PBEsol run on Ni4 Pd3 Pt1(100) surface [I4/mmm], 5.7 Å film finished: γ_surf = 2.20 J m⁻²
MS-B86bl run on Al3 As3 Ga2 Sb2(100) surface [Imm2], 4.1 Å film (remark: doubtful: it includes the strain energy of another functional's geometry) finished: γ_surf = 0.48 J m⁻²
SOGGA run on simple cubic Po(001) surface, 9.9 Å film (remark: doubtful: it includes the strain energy of another functional's geometry) finished: γ_surf = 0.24 J m⁻²
SevenNet-0 (machine-learned potential) run on Lu2 O7 Zr2(110) surface [C2/m], 5.4 Å film finished: γ_surf = 1.05 J m⁻²
HSE06 run on Au1 Sb1 Te1(110) surface [C2/c], 8.4 Å film finished: γ_surf = 0.14 J m⁻²
r2SCAN+D3(BJ) run on Ag3 Pd1(10-11) surface [P63/mmc], 10.1 Å film finished: γ_surf = 1.61 J m⁻²
HSE06 run on La6 Ru2 Zn1(010) surface [C2/m], 5.2 Å film (remark: doubtful: it includes the strain energy of another functional's geometry) finished: γ_surf = 0.51 J m⁻²
LDA run on PdTl2F6 [P-3m1], (10-11) surface, 10.4 Å film finished: γ_surf = 0.30 J m⁻²
EAM (force field) run on Ag8 Ni1(110) surface [I4/mmm], 6.0 Å film finished: γ_surf = 0.95 J m⁻²
HSE06 run on LaBiO2Se [P21/m], (010) surface, 4.1 Å film finished: γ_surf = 0.47 J m⁻²
PBEsol run on Ba1 Pd1 Sb2 Zn1(110) surface [P4/nmm], 7.1 Å film finished: γ_surf = 0.71 J m⁻²
r2SCAN+SOC run on Nb1 Sc2 Zn1(110) surface [P4/mmm], 8.7 Å film finished: γ_surf = 1.31 J m⁻²
r2SCAN run on NiYb [Pnma], (010) surface, 7.8 Å film finished: γ_surf = 1.26 J m⁻²
MACE-MPA-0 (machine-learned potential) run on WAu [Pm-3m], (110) surface, 9.0 Å film finished: γ_surf = 0.50 J m⁻²
r2SCAN run on Ca1 S3 Sn2(110) surface [I4/mmm], 8.6 Å film (remark: doubtful: the reference from which the result counts may be unsound) finished: γ_surf = 0.34 J m⁻²
LDA run on Ag3 In1 Mg2(11-20) surface [P-3m1], 4.7 Å film (remark: doubtful: it includes the strain energy of another functional's geometry) finished: γ_surf = 0.93 J m⁻²
optB88-vdW run on Ir2 Ni1 O6(101) surface [P42/mnm], 8.0 Å film (remark: doubtful: it includes the strain energy of another functional's geometry) finished: γ_surf = 2.58 J m⁻²
HSE06 run on Al3 As2 In1 Sb2(11-20) surface [R3m], 8.5 Å film finished: γ_surf = 0.58 J m⁻²
LDA run on Au1 Si1 Y1(10-10) surface [P-62m], 12.0 Å film (remark: doubtful: it includes the strain energy of another functional's geometry) finished: γ_surf = 1.91 J m⁻²
PBEsol run on NiCu5Al4 [Cm], (010) surface, 4.1 Å film finished: γ_surf = 1.56 J m⁻²
r2SCAN run on Ge2 Ru2 Sr1(101) surface [I4/mmm], 11.9 Å film finished: γ_surf = 1.64 J m⁻²
PET-MAD-S 1.6 (machine-learned potential) run on Mo3 Nb2 W2(001) surface [C2/m], 14.1 Å film finished: γ_surf = 3.47 J m⁻²
PBEsol run on Ag3 Bi1 Cd2 O6(010) surface [C2/m], 10.1 Å film finished: γ_surf = 0.54 J m⁻²
PBEsol run on BaPdSbO6 [P312], (11-20) surface, 5.3 Å film finished: γ_surf = 1.00 J m⁻²